First-principles data

Si(001)-(2×1) with SB steps having rebonded edges and Cl passivation away from the reaction site, reaction CH3* + H* → CH4(g) (recombinative desorption) at two neighbouring rebonded atoms at a step's foot (Si-CH3 and Ge-H), surface supercell of 4.73 nm² by transition-state theory on HSE06-D3(BJ)//r2SCAN+rVV10 (remark: r2SCAN+rVV10 missed its lab check on barriers) => log10 of k in 1/s for the activated step at a temperature of 400 °C -6.0, log10 of k in 1/s for the activated step at a temperature of 600 °C -1.6, log10 of k in 1/s for the activated step at a temperature of 800 °C 1.3, log10 of k in 1/s for the activated step at a temperature of 1000 °C 3.2
initially unpassivated ruthenium (0001) surface with bromine adsorbed to an areal density of 7.9 atoms/nm², cell area 0.76 nm² by RPBE//r2SCAN+rVV10 (remark: r2SCAN+rVV10 missed its lab check on level shifts) => WF 4.80 eV, Δφ vs. the unmodified surface 0.00 eV
a-Al2O3 with a surface OH coverage of 7.2 per nm², reaction O-H* + SiMe2(tBu)(NMe2) → O-SiMe2(tBu)* + HNMe2 (SiMe2(tBu)(NMe2) = (tert-butyl)(dimethylamino)dimethylsilane), A = 1.11 nm², P = 10 Pa by transition-state theory on HSE06-D3(BJ)//r2SCAN+rVV10 (remark: r2SCAN+rVV10 missed its lab check on sticking probabilities; one patch of a glass that a learned potential made; the saddle may be that of another motion; the slab has a lower form) => log10(net TOF / s⁻¹) at 150 °C, without competing reactions -7.8, log10(net TOF / s⁻¹) at 250 °C, without competing reactions -7.1, log10(net TOF / s⁻¹) at 350 °C, without competing reactions -6.6, log10(net TOF / s⁻¹) at 450 °C, without competing reactions -6.2
ZrCl4/monolayer MoS2, freestanding, undissociated, 0.72 molecules/nm² by RPA+rSE@PBEsol//r2SCAN+rVV10 (remark: not checked against measurements) => adsorption energy E_ads (negative = exothermic) -0.47 eV
amorphous In2O3, O atom (bonded to 4 In; 3.28 Å from the defect) at an O vacancy holding two H (charge +2; as one H on metal and a hydroxyl; the missing O was bonded to 4 In; nearest metals In at 2.0 Å, In at 2.3 Å, In at 2.4 Å, In at 3.0 Å and In at 3.7 Å) by r²SCAN (remark: not checked against measurements; a learned potential made the glass; without the cell's charged background, about 0.2 eV higher per unit of positive charge; with the core hole its sign may differ) => O 1s binding energy shift in the initial-state approximation, relative to the O mean in the pristine film 0.08 eV, initial-state contribution to the O 1s binding energy shift, referenced to the same atom with no defect present -0.06 eV
the gas-phase dissociative ionization e⁻ + ZnBr2 → ZnBr⁺ + Br + 2 e⁻ by CCSD(T)//ωB97X-D3(BJ) (remark: not checked against measurements) => Eth (thermochemical, 0 K) 12.54 eV
the aqueous equilibrium [Cu(H3SiO4)(H2O)5]⁺ + H3SiO4⁻ ⇌ [Cu(H3SiO4)2(H2O)4] + H2O, ligand, in any protonation state: silicate by PBE0-D3(BJ)/SMD//B3LYP-D4 with no outer waters (remark: the same calculation in ωB97M-V/SMD missed its lab check; the method's mean absolute error on like measurements is 8.8 log units) => common logarithm of the equilibrium binding constant at 25 °C 9.1
h-boron nitride, V_N, expt. lattice, Q = +1 by r²SCAN (remark: the vacancy's electrons may be shared out unevenly) => mean Bader charge on 2 B atoms at 1.4 Å from the defect centre 1.71 e, Bader charge of one B atom 1.5 Å from the defect center 1.70 e, mean Bader charge on 3 N atoms at 2.4 Å from the defect centre -2.22 e, mean Bader charge on 3 N atoms at 2.5 Å from the defect centre -2.22 e, mean Bader charge on 3 B atoms at 2.9 Å from the defect centre 2.23 e, mean Bader charge on 2 B atoms at 3.3 Å from the defect centre 2.22 e
Si in place of one Mo atom 1.2 Å below the Si-terminated hexagonal MoSi2(10-11) surface, structural relaxation displaces silicon from the site by rev-vdW-DF2 (remark: this method missed its lab check on pure metals) => E_sub (Si replacing Mo, solid Si and Mo as references) 2.23 eV, E_segr from a like site at 4.6 Å depth to this site (negative if exothermic) -1.89 eV
gaseous Si(vinyl), name: vinylsilicon by ωB97M-V//ωB97X-D3(BJ) => Si 3p contribution to the orbital occupied by the extra electron at the optimized anion geometry 96 %, excess-electron orbital RMS radius (optimised anion) 2.0 Å
titanium tin carbide MAX phase [P63/mmc] by r2SCAN+SOC (remark: not checked against measurements) => electron-phonon coupling strength λ 0.266, λtr along the a axis 0.301, transport electron-phonon coupling constant λtr along c 0.300, logarithmic mean phonon energy, ω_log 28.7 meV
wurtzite gallium nitride, C_N by r2SCAN with HSE06 band edges (remark: such peaks were too low in GaN; this method missed its lab check on levels) => photoluminescence peak energy for radiative recombination of a conduction-band electron with the defect in charge state 0 1.80 eV
an O vacancy with added H near the interface of amorphous SiO2 on amorphous InGaZnO4 (model 2), 6.6 Å into the amorphous InGaZnO4 from interface 1 by r²SCAN (remark: one site in one model; a nearby site is lower; a lower state of another sort isn't counted; a lower structure may be missing; the passivant doesn't stay bonded at the defect; includes a wider rearrangement of the stack; its depth differs with its charge; not checked against measurements) => energy of reaction for passivation, atoms referenced to H2 molecules, Fermi energy at midgap of a-InGaZnO4 (negative = exothermic) -3.01 eV
cubic nickel monoaluminide [Pm-3m], randomly distributed H interstitials, 2.8 defects per 100 lattice sites by PBEsol => density of states at the Fermi level 0.36 states/(eV atom)
non-crystalline In–Ga–Zn oxide with [In]:[Ga]:[Zn] = 10:1:1, H atom (neighbours Zn at 1.83 Å (which has 5 O), In at 2.44 Å (5 O); nearest O at 2.24 and 2.49 Å) with the most spin in its sphere at interstitial H (charge 0; as H on metal; nearest metals Zn at 1.8 Å, In at 2.4 Å, Ga at 2.7 Å, In at 3.0 Å and Ga at 3.1 Å) by r²SCAN (remark: a learned potential made the glass; this form is never the stable one in HSE06) => l = 0 component of the spin population in the atom's PAW augmentation sphere 0.268 electrons
bare Mo(110), reaction [C5H7O2]* + Mo(cht)(CO)3 → [C5H7O2]Mo(cht)(CO)2* + CO (Mo(cht)(CO)3 = tricarbonyl(cycloheptatriene)molybdenum) at a full inhibitor layer of acetylacetone (enol) (bound by Hacac → C5H7O2* + ½ H2; 3.3 per nm²), 1.54 nm² cell by r2SCAN+rVV10 (remark: an unconfirmed saddle) => reacting Mo···O separation at the transition state 2.26 Å, reacting Mo···C separation at the transition state 2.57 Å
pristine Pt(111), one impact of a neutral 14.3 eV Xe atom, incident axis tilted 45° from the surface normal, two top-layer Pt atoms 0.88 and 1.29 Å off axis, slab T = 0 K, at the time step of largest force on the projectile by RPBE on r2SCAN geometries (remark: not checked against measurements; one trajectory, not a mean) => system potential energy measured from that of the unperturbed target and the free projectile 7.86 eV
tetragonal copper dialuminide [I4/mcm], B bound to the Al vacancy, B coordinated by 4 Al and 4 Cu, vacancy formation energy included, B from B2H6 releasing H2, removed Al referenced to elemental Al by PBEsol on rescaled r2SCAN geometries (remark: not checked against measurements) => E_sol (no ZPE) 2.12 eV, energy of dissolution (r2SCAN ZPVE included) 1.76 eV
the gas-phase dissociative electron attachment e⁻ + PtF5 → PtF4 + F⁻ by B2GP-PLYP-D3(BJ)//ωB97X-D3(BJ) (remark: not checked against measurements) => Eth (thermochemical, 0 K) -2.04 eV
O-vacancy defect near the interface of an amorphous Al2O3 film on amorphous SiO2, 2-coordinated site (all Si) in amorphous SiO2, 5.9 Å away from interface 2 by TASK (remark: one site in one model; a metastable level in HSE06; not converged with the cell's size; the same calculation in HSE06 missed its lab check) => (+2/+1) charge transition level above the VBM of amorphous Al2O3 2.29 eV, (+1/0) charge transition level above the VBM of amorphous Al2O3 0.01 eV
orthorhombic V3GeN [Cmcm], r²SCAN meta-GGA geometry, axes labelled b, c, a from longest to shortest by PBEsol (remark: a lower, magnetic state may exist) => ballistic conductance per unit area across the (111) plane 0.662 ×10¹⁵ S/m²
beta-silicon nitride, C_Si–V_Si complex, charge 0, spin 1, about C1 symmetry, nucleus: N with 1 N at 1.37 Å and 2 Si at 1.84 to 1.85 Å, 3.12 Å from the atom with the most spin by DD-PBE0 on HSE06 geometries (remark: the ground state is unsure) => isotropic part of the nitrogen-14 hyperfine tensor 18.6 MHz, axial part b of the ¹⁴N hyperfine interaction (A∥ = a_iso + 2b) 12.8 MHz, ¹⁴N nuclear quadrupole coupling constant 3.66 MHz, Voronoi spin population of the atom 0.466 electrons
the gas-phase insertion Pt(CH3)2(cod) + SiCl2 → Pt(SiCl2CH3)(CH3)(cod), cod: 1,5-cyclooctadiene by ωB97M-V//ωB97X-D3(BJ) => κ_Eckart (highest TS, 100 °C) 1, κ_Eckart (highest TS, 200 °C) 1, κ_Eckart (highest TS, 300 °C) 1, κ_Eckart (highest TS, 400 °C) 1
anatase TiO2 with 4 interstitial H and 1 Ti vacancy in 8 formula units, lowest arrangement found, stress-free, space group P1 by r2SCAN+rVV10 (remark: not checked against measurements) => smallest lattice constant 3.737 Å, second-longest lattice constant 3.818 Å, longest unit-cell edge 9.635 Å, cell volume per formula unit 34.36 Å^3, largest atomic shift from an ideal position 0.84 Å
non-crystalline In-Zn oxide of metal composition In:Zn = 5:1, O atom (bonded to 3 In; 3.66 Å from the defect) at an O vacancy holding one H (charge +1; as H on metal; the missing O was bonded to 4 In and 1 Zn; nearest metals Zn at 1.9 Å, In at 2.4 Å, In at 2.6 Å, In at 2.8 Å and In at 2.8 Å) by r²SCAN (remark: such values missed their lab check; a learned potential made the glass) => ¹⁷O NMR quadrupolar coupling parameter C_Q 5.66 MHz, EFG asymmetry parameter η 0.55
amorphous In-Ga-Zn oxide (In:Ga:Zn = 3:1:1), O atom (bonded to 2 In and 1 Ga at 1.83 to 2.12 Å), defect-free, quenched sample 3 by r2SCAN with semicore states (remark: such values missed their lab check; a learned potential made the glass) => ¹⁷O NMR quadrupolar coupling parameter C_Q 4.48 MHz
one added water molecule (whole or as two hydroxyls) in amorphous In-Ga-Zn oxide (In:Ga:Zn = 1:3:2), at a site beside a void where it rests at charge 0 as two hydroxyls, with O bonded to Ga at 1.89 Å, Zn at 2.00 Å, Zn at 2.28 Å, and O bonded to Ga at 1.94 Å, Zn at 1.99 Å, Fermi level at the conduction band minimum, against water vapour by r²SCAN (remark: a learned potential made the glass; not checked against measurements, and a related check on crystals missed; without dispersion; one site in one model) => formation energy of the defect in the 0 charge state -1.46 eV
gaseous ZnHI, name: hydridoiodozinc by ωB97M-V//ωB97X-D3(BJ) (remark: not checked against measurements; probably a little low, as the bonds to iodine come out too short) => negative-ion vertical detachment energy 1.50 eV
gaseous CoOCl⁺, quartet, cation of: chlorooxocobalt by PBE0-D3(BJ)//ωB97X-D3(BJ) (remark: the doublet is spin-contaminated, so the true gap may differ much; a ground state's spin is unsure) => change in electronic energy from quartet to doublet 0.33 eV
amorphous InGaZnO4 with a low mass density of 4.75 g cm⁻³, O atom (bonded to 1 In, 1 Ga and 1 Zn; 3.06 Å from the defect) at an O vacancy (charge 0; the missing O was bonded to 2 In and 1 Ga; nearest metals In at 1.7 Å, Ga at 1.7 Å, In at 1.8 Å, Zn at 3.4 Å and In at 3.8 Å) by LAK on r2SCAN geometries (remark: such values missed their lab check; a learned potential made the glass; the sign means little, as η is near 1) => ¹⁷O NMR quadrupolar coupling parameter C_Q -4.49 MHz
amorphous Cu65P35, melt-quenched by PBEsol (remark: a learned potential made the glass) => shortest d(P–P) 2.14 Å, minimum P–Cu interatomic distance 2.16 Å, shortest d(Cu–Cu) 2.39 Å
the aqueous oxidation of the Si-H bond of Si(OH)3-H by peracetic acid, 3 further explicit waters, etchant at 1 mol/L, multistep oxidation by ωB97M-V/SMD//B3LYP-D4 (remark: this method missed its lab check) => reactant-complex free energy at 25 °C, referenced to the free reactants 10.5 kJ mol⁻¹, Gibbs energy change from the separated reactants to the first intermediate (adduct) at 25 °C 66.2 kJ mol⁻¹, TS2 free energy vs. free reactants (2 H transfers, 25 °C) 70.2 kJ mol⁻¹, ΔG of the second intermediate vs. separated reactants (adduct, 25 °C) 44.0 kJ mol⁻¹, relative free energy of the product complex (PC) at 25 °C, with the sum of the isolated reactants set to zero -439.9 kJ mol⁻¹